ordered MgSe0.5Te0.5 [P3m1, trigonal], +2.25% shear strain between [0001] and [1-100]
functional: PET-MAD-S 1.6 (machine-learned potential)
energy relative to the unstrained cell: 0.516 meV/atom
shear stress: 0.255 GPa

Ag7Sn intermetallic [Fm-3m, cubic], +1.5% biaxial strain in the (111) plane, other dimensions held
functional: SevenNet-0 (machine-learned potential)
energy relative to the unstrained cell: 4.305 meV/atom
mean in-plane stress, positive in tension: 2.336 GPa

HgBe3S2Se2 [Pmm2], +1.6% biaxial strain in the (001) plane
functional: DFT (LDA)
energy relative to the unstrained cell: 3.063 meV/atom
mean in-plane stress, positive in tension: 1.765 GPa

indium vanadium oxide (InVO4) [Cmcm, orthorhombic], +0.75% shear strain between [010] and [001]
functional: SCAN+rVV10
energy relative to the unstrained cell: 0.115 meV/atom
shear stress: 0.335 GPa

ordered HgSe0.8Te0.2 [R3m, rhombohedral], +1.2% uniaxial strain along [0001]
functional: Stillinger-Weber (force field)
energy relative to the unstrained cell: 0.722 meV/atom
uniaxial stress, positive in tension: 0.665 GPa

ZnHg3SeTe3 [Pmm2, orthorhombic], +1.6% biaxial strain in the (001) plane
functional: DFT-r2SCAN
energy relative to the unstrained cell: 2.112 meV/atom
mean in-plane stress, positive in tension: 0.622 GPa

ordered In0.75Ga0.25As [P-4m2, tetragonal], +1.5% biaxial strain in the (110) plane
functional: AM05
energy relative to the unstrained cell: 2.775 meV/atom
mean in-plane stress, positive in tension: 1.139 GPa

GeSi5 [Imm2], +2% uniaxial strain along [001]
functional: GFN1-xTB (tight binding)
energy relative to the unstrained cell: 2.432 meV/atom
uniaxial stress, positive in tension: 1.768 GPa

SrAl4O7 [C2/c], +2% biaxial strain in the (001) plane, other dimensions held
functional: SCAN+rVV10
energy relative to the unstrained cell: 8.089 meV/atom
mean in-plane stress, positive in tension: 5.028 GPa

Mg2SiO4 [P-3m1], +3% biaxial strain in the (0001) plane, other dimensions held
functional: DFT-r2SCAN
energy relative to the unstrained cell: 14.50 meV/atom
mean in-plane stress, positive in tension: 6.919 GPa

AsSeCl [P3m1], +1.5% biaxial strain in the (0001) plane
functional: rVV10
energy relative to the unstrained cell: 3.125 meV/atom
mean in-plane stress, positive in tension: 1.327 GPa

zinc-blende InSb [F-43m], +2% biaxial strain in the (001) plane
functional: PET-OMAD-S+D3(BJ) (machine-learned potential)
energy relative to the unstrained cell: 4.221 meV/atom
mean in-plane stress, positive in tension: 1.071 GPa

ordered Ge0.125Si0.875 [P-4m2, tetragonal], +1.5% biaxial strain in the (001) plane
functional: DFT-r2SCAN
energy relative to the unstrained cell: 4.974 meV/atom
mean in-plane stress, positive in tension: 2.584 GPa

In2AlN3 [P-3m1], +2.4% biaxial strain in the (0001) plane
functional: PET-MAD-S 1.6 (machine-learned potential)
energy relative to the unstrained cell: 18.51 meV/atom
mean in-plane stress, positive in tension: 10.61 GPa

MgCdPt2In2 intermetallic [P-4m2, tetragonal], +2% biaxial strain in the (001) plane, other dimensions held
functional: DFT-PBEsol
remark: doubtful
energy relative to the unstrained cell: 10.51 meV/atom

In3Al2N2P3 [R3m], -1.2% uniaxial strain along [1-100]
functional: DFT-PBEsol
energy relative to the unstrained cell: 1.008 meV/atom
uniaxial stress, positive in tension: -1.388 GPa